First-principles data

## amorphous In-Ga oxide (In:Ga = 1:1), O atom (bonded to 1 In and 2 Ga; 3.90 Å from the defect) at interstitial H (charge +1; as a hydroxyl; nearest metals Ga at 2.4 Å, In at 2.6 Å, In at 2.6 Å, In at 2.9 Å and In at 3.2 Å)
r²SCAN results
remark: such values missed their lab check; a learned potential made the glass
quadrupole coupling C_Q of ¹⁷O: -4.28 MHz
field-gradient asymmetry η: 0.86

## amorphous InGaZnO4 of low density (5.24 g/cm³), O atom (bonded to 1 In and 2 Zn at 1.91 to 2.11 Å), defect-free, quenched sample 3
LAK on r²SCAN geometries results
remark: such values missed their lab check; a learned potential made the glass
quadrupole coupling C_Q of ¹⁷O: 1.74 MHz

## amorphous In-Ga-Zn-O (In:Ga:Zn = 3:1:2), O atom (bonded to 2 In, 1 Ga and 1 Zn; 4.00 Å from the defect) at interstitial H (charge +1; as a hydroxyl; nearest metals In at 2.6 Å, In at 2.7 Å, In at 2.7 Å, Zn at 2.9 Å and Ga at 3.0 Å)
LAK on r²SCAN geometries results
remark: such values missed their lab check; a learned potential made the glass; the structure isn't a minimum in HSE06
quadrupole coupling C_Q of ¹⁷O: -1.85 MHz

## amorphous In-Ga-Zn-O (In:Ga:Zn = 2:1:1), O atom (bonded to 3 In and 1 Ga at 1.85 to 2.33 Å), defect-free, quenched sample 5
r²SCAN with semicore states results
remark: such values missed their lab check; a learned potential made the glass
quadrupole coupling C_Q of ¹⁷O: -3.42 MHz

## amorphous In-Ga-Zn-O (In:Ga:Zn = 5:1:6), O atom (bonded to 1 In, 1 Ga and 2 Zn; 2.85 Å from the defect) at interstitial H (charge -1; as H on metal; nearest metals Zn at 1.7 Å, Zn at 1.8 Å, Zn at 2.7 Å, Zn at 3.1 Å and Zn at 3.2 Å)
r²SCAN results
remark: such values missed their lab check; a learned potential made the glass; usually not the lowest form at this charge
quadrupole coupling C_Q of ¹⁷O: 3.36 MHz
field-gradient asymmetry η: 0.68

## In$_2$O$_3$ in the amorphous phase, O atom (bonded to 4 In; 2.73 Å from the defect) at an O vacancy holding two H (charge 0; as two H on metals; the missing O was bonded to 4 In; nearest metals In at 2.0 Å, In at 2.2 Å, In at 2.3 Å, In at 2.6 Å and In at 3.7 Å)
HSE06 on r²SCAN geometries results
remark: such values missed their lab check; a learned potential made the glass
quadrupole coupling C_Q of ¹⁷O: 3.25 MHz

## amorphous ternary oxide containing gallium and zinc in a mole ratio of 5 to 1, O atom (bonded to 2 Ga and 2 Zn; 3.20 Å from the defect) at an O vacancy holding two H (charge +2; as one H on metal and a hydroxyl; the missing O was bonded to 2 Ga and 2 Zn; nearest metals Ga at 1.8 Å, Zn at 2.2 Å, Ga at 2.3 Å, Zn at 2.5 Å and Ga at 3.2 Å)
HSE06 on r²SCAN geometries results
remark: such values missed their lab check; a learned potential made the glass
quadrupole coupling C_Q of ¹⁷O: -2.84 MHz

## amorphous In-Ga-Zn-O (In:Ga:Zn = 1:1:4), O atom (bonded to 4 Zn at 1.97 to 2.03 Å), defect-free, quenched sample 3
HSE06 on r²SCAN geometries results
remark: such values missed their lab check; a learned potential made the glass
quadrupole coupling C_Q of ¹⁷O: -2.91 MHz

## amorphous ternary oxide containing indium and zinc in a mole ratio of 1 to 1, O atom (bonded to 4 In; 2.64 Å from the defect) at an O vacancy holding two H (charge 0; as two H on metals; the missing O was bonded to 3 In and 1 Zn; nearest metals Zn at 1.9 Å, In at 2.1 Å, In at 2.2 Å, In at 2.7 Å and Zn at 3.2 Å)
LAK on r²SCAN geometries results
remark: such values missed their lab check; a learned potential made the glass; the sign means little, as η is near 1
quadrupole coupling C_Q of ¹⁷O: 1.31 MHz

## amorphous In-Ga-Zn-O (In:Ga:Zn = 3:2:1), O atom (bonded to 3 Ga; 3.87 Å from the defect) at interstitial H (charge -1; as a hydroxyl; nearest metals Ga at 2.3 Å, Zn at 2.5 Å, Ga at 2.6 Å, In at 2.8 Å and In at 2.8 Å)
HSE06 on r²SCAN geometries results
remark: such values missed their lab check; a learned potential made the glass; metals trap two of the electrons, and in HSE06 such forms are almost never as stable as charge +1; includes a lasting rearrangement of the glass
quadrupole coupling C_Q of ¹⁷O: 4.77 MHz

## amorphous In-Ga-Zn-O (In:Ga:Zn = 1:3:2), O atom (bonded to 2 In and 2 Zn; 3.94 Å from the defect) at interstitial H (charge -1; as a hydroxyl; nearest metals Zn at 2.4 Å, Zn at 2.5 Å, Ga at 2.5 Å, Zn at 2.8 Å and In at 3.1 Å)
HSE06 on r²SCAN geometries results
remark: such values missed their lab check; a learned potential made the glass; metals trap two of the electrons, and in HSE06 such forms are almost never as stable as charge +1; includes a lasting rearrangement of the glass; the sign means little, as η is near 1
quadrupole coupling C_Q of ¹⁷O: -2.67 MHz

## amorphous Ga-Zn oxide (Ga:Zn = 1:1), O atom (bonded to 1 Ga and 2 Zn; 2.97 Å from the defect) (the higher in coupling of 2 such) at an O vacancy holding one H (charge +1; as H on metal; the missing O was bonded to 2 Ga and 2 Zn; nearest metals Zn at 1.8 Å, Zn at 2.0 Å, Ga at 2.5 Å, Zn at 3.0 Å and Ga at 3.0 Å)
r²SCAN results
remark: such values missed their lab check; a learned potential made the glass
quadrupole coupling C_Q of ¹⁷O: 5.58 MHz
field-gradient asymmetry η: 0.77